Formula, Symmetry, Method, Mean distance d_avg of the 4 nearest atoms from the Y site [Å]
Mg2YVO6, Cc, PBE, 2.167
InYAlN3, P21, PBEsol, 2.268
Y3Ga2AlN6, Cm, PBEsol, 2.227
YAl3N4, Cm, PBEsol, 2.156
YScAl2O6, P21/c, PBE, 2.223